Computed values

interstitial H in amorphous In2O3 (in cells of 150 atoms), 150-atom sample no. 4, Fermi level at the conduction band minimum, against ½H2 by hybrid DFT (HSE06) (remark: a learned potential made the glass; not checked against measurements) -> E_form (q = +1, most stable site) -1.76 eV, formation energy of the charge -1 defect at its most stable site, with only hydrides counted in the -1 state 1.39 eV